With r2SCAN, we obtain for La$_{2}$Rh$_{2}$Au$_{3}$ (C2/m) an asymmetry parameter η of the La EFG tensor of 0.06.
With r2SCAN, we obtain for the 197Au Mössbauer spectrum of calcium silver gold nitride (Ca₆Ag₂AuN) (P2₁/c, #14) a Mössbauer quadrupole splitting of gold of -0.29 mm/s, an electric field gradient V$_{zz}$ at Au of -2.43 ×10²¹ V/m² and an asymmetry parameter η of the Au EFG tensor of 0.83.
With HSE06 + spin-orbit coupling, we obtain for holes in LuBiO$_{4}$ (P2/c) a thermopower S with 1e+18 carriers/cm³ at 900 K of 864 uV/K, a thermopower S with 1e+19 carriers/cm³ at 900 K of 665 uV/K, a thermopower S with 1e+20 carriers/cm³ at 900 K of 468 uV/K and a thermopower S with 1e+21 carriers/cm³ at 900 K of 276 uV/K.
Calculations on the 197Au Mössbauer spectrum of Cu$_{6}$Au$_{2}$Al (C2/m) with r2SCAN yield a Mössbauer quadrupole splitting of gold of 0.98 mm/s, an electric field gradient V$_{zz}$ at Au of 8.53 ×10²¹ V/m² and an asymmetry parameter η of the Au EFG tensor of 0.72.
With DD-RSH-CAM, we obtain for Sb-site Ge in marcasite-type ruthenium diantimonide (Pnnm) a (0/−) acceptor level above the valence band of 0.00 eV and a (0/−) acceptor level below the conduction band of 0.34 eV.
Calculations on Mg-site vanadium in Ca$_{3}$MgO$_{4}$ (Cmmm) with r2SCAN with HSE06 band edges (remark: Its formation energy is below zero at every Fermi level, so either the crystal takes up this defect in bulk, or a competing phase that would limit it isn't listed) yield an emission FWHM at room temperature for hole capture in charge state 0 of 0.70 eV.
With a learned potential, we obtain for a-S$_{0.76}$Sb$_{0.24}$ (remark: the network and its density may be an artifact of the potential) a mean coordination number of 2.266.
Calculations on a vacancy on the O sublattice in yttrium niobate (C2/m) (Wyckoff site 4i, x = 0.13, y = 0, z = 0.97) with r2SCAN with HSE06 band edges (remark: further charges may be stable; By its imaginary polar vibration the perfect crystal would distort at 0 K, and these numbers are for the undistorted form) yield a classical energy barrier for hole capture by multiphonon emission at charge +1 of 1.05 eV.
With r2SCAN shifted to the HSE06 gap, we obtain for Ba3CeNp2O9 (P-3m1) a calculated excess of the optical onset over the energy gap of 0.26 eV, an absorption threshold for vertical transitions at α = 10 μm⁻¹ of 2.64 eV, a coefficient of direct absorption for 589 nm light of 0.00 per μm and an ideal PCE at 0.5 μm absorber thickness (direct transitions only) of 9.7 %.
With r2SCAN, we obtain for TiV$_{3}$ (P4/nmm) a number of electrons per f.u. not assigned to any atom of 0.05.
With r2SCAN + spin-orbit coupling, we obtain for Sc2Mn3Ni (P63/mmc) a MAE/V of 0.86 MJ/m³, a magnetocrystalline anisotropy (MCA) of 0.17 meV per magnetic atom, a magnetic anisotropy field H$_{K}$ of 6.6 T, a dimensionless magnetic hardness (κ) of 3.18 and an upper bound on (BH)_max of 21 kJ/m³.
With r2SCAN+rVV10 with HSE06 band edges, we obtain for Mn on In's site in AgCd2InS4 (I-42m) (in the growth that favours it most) a defect formation energy with E$_{F}$ halfway between the VBM and CBM of 0.66 eV.
With r2SCAN, we obtain for VMnAl (I4mm) a Néel temperature of 1820 K, a magnetic transition temperature from mean-field theory (MFT) of 2900 K, a Weiss temperature of -2490 K, a magnon bandwidth of 715 meV, a spin-wave velocity v$_{sw}$ (maximum) of 150 km/s and a spin-wave velocity along the slowest direction of 73 km/s.
Calculations on Fe$_{3}$InGe$_{2}$ (P6/mmm) with r2SCAN + spin-orbit coupling yield a MAE/V of -0.68 MJ/m³ and a magnetocrystalline anisotropy (MCA) of -0.13 meV per magnetic atom.
Calculations on La$_{8}$RuIr$_{2}$Pd (P2/m) with r2SCAN yield a magnitude of C$_{Q}$(Ir) of 297 MHz and a highest-frequency Ir NQR line of 169 MHz.
With r2SCAN + spin-orbit coupling, we obtain for VSb$_{2}$F$_{8}$ (C2/c) a MAE/V of 0.011 MJ/m³ and a magnetocrystalline anisotropy (MCA) of 0.013 meV per magnetic atom.